{"formula": "Cs2PtC2", "sg": "P-3m1", "case": "H interstitial (H_i)", "xc": "DD-RSH-CAM", "charge-state transition level (+/0) referenced to the VBM [eV]": 0.89, "charge-state transition level (+/0) under the CBM [eV]": 1.66, "charge-state transition level (0/-) referenced to the VBM [eV]": 1.73, "charge-state transition level (0/-) under the CBM [eV]": 0.82}
{"formula": "cubic indium oxide", "case": "complex formed by Ga incorporated on the In sublattice and N incorporated on the O sublattice (Ga_In–N_O)", "xc": "r2SCAN", "charge-state transition level (3+/2+) referenced to the VBM [eV]": 0.45, "charge-state transition level (2+/+) referenced to the VBM [eV]": 1.11, "charge-state transition level (+/0) referenced to the VBM [eV]": 1.00, "charge-state transition level (0/-) referenced to the VBM [eV]": 1.40}
{"formula": "Sr4AlNbO8", "sg": "P21/c", "case": "Nb vacancy", "xc": "r2SCAN with HSE06 band edges", "remark": "further charges may be stable", "charge-state transition level (0/-) referenced to the VBM [eV]": 1.25, "charge-state transition level (0/-) under the CBM [eV]": 3.35, "charge-state transition level (-/5-) referenced to the VBM [eV]": 2.32, "charge-state transition level (-/5-) under the CBM [eV]": 2.29}
{"formula": "AgZnPO4", "sg": "P21/c", "case": "interstitial Ag", "xc": "r2SCAN with HSE06 band edges", "number of unpaired electrons (q = +1)": 0.00, "number of unpaired electrons (q = 0)": 1, "number of unpaired electrons (q = -1)": 0.00}
{"formula": "(01-1) iron pyroborate surface", "sg": "P-1", "case": "O-terminated, with Fe beneath", "xc": "r2SCAN+U", "surface energy σ [J/m2]": 0.69}
{"formula": "(10-10) C14 ReBe2 surface", "case": "terminated by 2 Be, with 2 Be and Re2Be beneath and, on the other side, terminated by 2 Be, with Re2Be beneath", "xc": "r2SCAN", "mean specific surface energy [J/m2]": 3.17, "mean tensile surface stress averaged over in-plane directions [N/m]": 2.6}
{"formula": "Bi7Ta3O18", "sg": "P1", "case": "O monovacancy (V_O), site 1a at 0.32 0.47 0.93", "xc": "HSE06", "remark": "further charges may be stable", "charge-state transition level (2+/0) referenced to the VBM [eV]": 2.50, "charge-state transition level (2+/0) under the CBM [eV]": 1.16}
{"formula": "Ge4Se3S", "sg": "P-1", "case": "(001) surface, ending in Ge over Ge and 2 Se, from the bulk band edges", "xc": "HSE06", "electron affinity χ [eV]": 3.56}
{"formula": "(210) cubic perovskite cesium strontium fluoride surface", "case": "CsF-terminated, with SrF2 beneath, from the bulk band edges", "xc": "r2SCAN", "ionisation energy [eV]": 6.84}
{"formula": "RuIrPdPt", "sg": "P4mm", "case": "(101) surface, ending in half a plane of Ru over Ir", "xc": "r2SCAN", "E_vac − EF [eV]": 4.92}
{"formula": "InAlN2", "sg": "Pmc21", "case": "N on In's site, in equilibrium with the phases into which the crystal would decompose", "xc": "r2SCAN with HSE06 band edges", "formation energy for EF in the middle of the band gap [eV]": 6.33}
{"formula": "(110) MoAl12 surface", "sg": "Im-3", "case": "terminated by 2 Al, with 2 Al and 2 Al beneath", "xc": "r2SCAN", "E_vac − EF [eV]": 4.67}